GGA-PBEsol gives the band of the Hf-O stretch of O bonded to Hf and Ti (mixed with the Hf-O stretch of OH bonded to Hf; one mode per cell) at the reacting site after the step Hf-O-H* + Ti(OMe)4 → Hf-O-Ti(OMe)3* + MeOH (earlier: HfCl4 binds at O-H and loses Cl as HCl, then H2O replaces the grafted group's Cl with OH, releasing HCl (three times)) on α-cristobalite SiO2(101) with 4.9 single silanols per nm² (1.6 nm² cell) (remark: not checked against measurements; the product may have lower forms; less sure, as it couples to atoms that were held) an integrated IR absorption intensity per cell, polarised along the surface normal of 33 km/mol.